We ran rVV10 on NiO2 (P6_3mc) (remark: doubtful: it relaxed to a cell whose proportions differ from the given one's by over 8%) and found that its mean atomic volume is 10.0 Å³ per atom.
When a neutral Mg-on-Pd antisite in BaMg4Pd (Pmma) (24-atom cell, from the pure elements) is calculated with SG4 (remark: doubtful: it includes the strain energy of another functional's geometry), the energy of formation is 1.90 eV.